{"formula": "first intermediate in HF-induced Ge–O bond rupture in water for a Ge(OGeH3)(OH)2–OGeH3 cluster representing GeO2", "case": "3 further explicit waters, etchant at 1 mol/L, associative path; at this point: adduct", "xc": "ωB97M-V/SMD//B3LYP-D4", "Ge-O Wiberg bond order (bond to the leaving group)": 0.56, "intrinsic atomic orbital charge on the central Ge [e]": 1.74, "intrinsic atomic orbital charge on the leaving O [e]": -0.89, "Ge-F Wiberg bond order (new bond)": 0.45}
{"formula": "Ru", "sg": "P63/mmc", "case": "adsorbed atomic C on the (0001) surface, unreconstructed, with the A step (close-packed, with a square microfacet), on the vicinal (01-19) surface with terraces 10.5 Å wide on average, between A and B steps in turn, one C per 8.1 Å of step, with C in the terrace's middle, in an fcc hollow, bonded to 3 Ru of the terrace", "xc": "PBEsol", "remark": "not checked against measurements; on a coarse k-mesh; may be a saddle", "energy above its best site in the terrace's middle [eV]": 0.71}
{"formula": "Co incorporated on the Si sublattice where Si-terminated CoSi2(111) meets Ti(0001) in a coincidence lattice", "case": "one antisite atom per 0.86 nm², matched at 7:12 surface cells, rotated by 10.9°, Ti strained by -2.2% and -2.2%", "xc": "r²SCAN", "remark": "this method missed its lab check; an idealized interface, with no sites tried inside the Ti; the partner has distorted; the host has moments that may be an artifact; the interface was relaxed in a higher electronic state; the conductor would break within itself first", "Rice-Wang change in the work of separation per antisite atom (negative if embrittling) (antisite atom on the CoSi2 fracture surface) [eV]": -0.66, "change in the work of separation per area (antisite atom on the CoSi2 fracture surface) [J/m²]": -0.12}
{"formula": "amorphous InGaZnO4 of low density (5.53 g/cm³)", "case": "O atom (bonded to 1 In and 2 Ga at 1.84 to 2.23 Å), defect-free, quenched sample 4", "xc": "HSE06 on r2SCAN geometries", "remark": "such values missed their lab check; a learned potential made the glass; the sign means little, as η is near 1", "quadrupole coupling C_Q of ¹⁷O [MHz]": 5.31}
{"formula": "non-crystalline Al2O3 with 7.2 surface OH groups per square nanometer", "case": "Mo(CO)6 adsorbed on a full inhibitor layer of butylamine (bound by BuNH2 + OH* → C4H10N* + H2O; 3.6 per nm²), less one molecule per cell,, 1.11 nm² cell", "xc": "transition-state theory on ωB97M-V//r2SCAN+rVV10", "remark": "not checked against measurements; one patch of a glass that a learned potential made; the slab has a lower form; with estimated vibrations", "Arrhenius activation energy of molecular desorption (250 °C) [eV]": 0.62, "log10 of the rate constant of molecular desorption in s⁻¹ (150 °C)": 9.0, "log10 of the rate constant of molecular desorption in s⁻¹ (250 °C)": 10.4, "log10 of the rate constant of molecular desorption in s⁻¹ (350 °C)": 11.4}
{"formula": "the reaction AlH3F* → AlH2F* + H* on W(110)", "xc": "harmonic transition-state theory on optB88-vdW//rev-vdW-DF2", "remark": "the same calculation in rev-vdW-DF2 missed its lab check on barriers", "log10 of the forward rate constant in s⁻¹ (200 °C)": 12.5, "log10 of the forward rate constant in s⁻¹ (300 °C)": 12.6, "log10 of the forward rate constant in s⁻¹ (400 °C)": 12.7, "log10 of the backward rate constant in s⁻¹ (300 °C, per site at unit coverages)": 10.8}
{"formula": "F-43m phase of InAs with Te-for-As substitution at 6.25% of the As positions (doping level 1.1×10²¹ cm⁻³)", "case": "periodic array of neutral dopants, at the undoped r2SCAN+rVV10 lattice, no spin-orbit coupling", "xc": "LAK on r2SCAN geometries", "remark": "the same calculation in HSE06 missed its lab check", "calculated change in the band gap (undoped host with as many electrons in jellium) [eV]": -0.014}
{"formula": "amorphous mixed oxide of indium, gallium and zinc in the atomic proportions 2:3:1", "case": "O atom (bonded to 1 In, 2 Ga and 1 Zn; 2.72 Å from the defect) at an O vacancy holding one H (charge -1; as H on metal; the missing O was bonded to 1 In and 2 Ga; nearest metals Ga at 1.6 Å, Ga at 2.2 Å, In at 2.5 Å, Ga at 2.7 Å and Ga at 3.5 Å)", "xc": "LAK on r2SCAN geometries", "remark": "such values missed their lab check; a learned potential made the glass; it may ionize in a larger cell; metals trap two of the electrons, and in HSE06 such forms are almost never as stable as charge +1", "quadrupole coupling C_Q of ¹⁷O [MHz]": 3.68}
{"formula": "4H-SiC(11-20) that is otherwise covered with H", "case": "reaction SiH3* → SiH2* + H* (decomposition of an adsorbed fragment; the group's H moves to a surface C atom that is bonded to its site) at two bonded surface atoms (Si-SiH3 and bare C), 1.07 nm² cell", "xc": "r2SCAN+rVV10", "remark": "not checked against measurements", "reaction energy [eV]": -0.56}
{"formula": "Ga3Pd7", "sg": "C2/m, no. 12", "case": "r2SCAN structure, axes b < c < a", "xc": "PBEsol + Boltzmann transport with a constant mean free path", "remark": "the same calculation in r2SCAN missed its lab check; so anisotropic that a polycrystal's value can lie far from the mean", "ordinary weak-field Hall coefficient at 295 K (negative if electron-like) (averaged over directions) [×10⁻¹⁰ m³/C]": 0.624}
{"formula": "gaseous SnMe3(OAc)⁻", "case": "doublet, rearranged, anion of: (acetato)trimethyltin", "xc": "ωB97X-D3(BJ)", "remark": "the ion is at best metastable", "Hirshfeld charge on the Sn atom [e]": 0.34, "Hirshfeld spin population on the Sn atom": 0.59}
{"formula": "dissociation step *Rh(C2H4)2 → *Rh(C2H4) + *C2H4 on the (110) facet of RhAl terminated by both Al and Rh", "xc": "harmonic transition-state theory on r2SCAN+rVV10//rev-vdW-DF2", "remark": "the same calculation in rev-vdW-DF2 missed its lab check on barriers", "log10 of the forward rate constant in s⁻¹ (200 °C)": 0.6, "log10 of the forward rate constant in s⁻¹ (300 °C)": 2.7, "log10 of the forward rate constant in s⁻¹ (400 °C)": 4.1, "log10 of the backward rate constant in s⁻¹ (300 °C, per site at unit coverages)": 2.1}
{"formula": "amorphous phase of La2O3", "case": "one H2O molecule, at one cell's lowest site, centred 2.64 Å from the nearest atom of the undisturbed glass, closest contact H to O 1.54 Å, at rest", "xc": "r2SCAN+rVV10", "remark": "a learned potential made the glass; for the intact gas, which may also react with the glass; a structure isn't fully relaxed", "harmonic wavenumber of the guest with the glass held still (7th highest mode) [cm-1]": 300, "harmonic wavenumber of the guest with the glass held still (8th highest mode) [cm-1]": 250, "harmonic wavenumber of the guest with the glass held still (9th highest mode) [cm-1]": 230}
{"formula": "gas-phase reaction Ti(NHtBu)4 → Ti(NH2)(NHtBu)3 + Me2C=CH2", "xc": "transition-state theory on PBE0-D3(BJ)", "remark": "not checked against measurements", "log10 of the high-pressure rate constant in s⁻¹ (200 °C)": -15.5, "log10 of the high-pressure rate constant in s⁻¹ (300 °C)": -10.5, "log10 of the high-pressure rate constant in s⁻¹ (400 °C)": -7.0}
{"formula": "non-crystalline HfO2 carrying 6.7 OH per nm² of surface", "case": "N atom (bonded to 2 C and Zr; one of 2 alike) of intact adsorbed Zr(NMe2)4, coverage 0.84 per nm²", "xc": "HSE06 ΔSCF on r2SCAN+rVV10 geometries", "remark": "not checked against measurements; one small patch, and a learned potential made the glass; at best metastable, as a reacted form is lower; a bond of the surface opens", "core-level N 1s binding-energy shift (relative to N bonded to 2 C and Zr in gaseous Zr(NMe2)4) [eV]": -0.66}
{"formula": "a-C:H with a hydrogen content of 36 at.% (simulation cell C96H54)", "case": "one H2O molecule, at one cell's lowest site, centred 2.59 Å from the nearest atom of the undisturbed glass, closest contact H to H 2.25 Å, at rest", "xc": "r2SCAN+rVV10", "remark": "the glass is a bond-switching model; for the intact gas, which may also react with the glass", "harmonic wavenumber of the guest with the glass held still (highest mode) [cm-1]": 3810, "harmonic wavenumber of the guest with the glass held still (2nd highest mode) [cm-1]": 3610, "harmonic wavenumber of the guest with the glass held still (3rd highest mode) [cm-1]": 1590, "harmonic wavenumber of the guest with the glass held still (4th highest mode) [cm-1]": 410, "harmonic wavenumber of the guest with the glass held still (5th highest mode) [cm-1]": 310, "harmonic wavenumber of the guest with the glass held still (6th highest mode) [cm-1]": 110}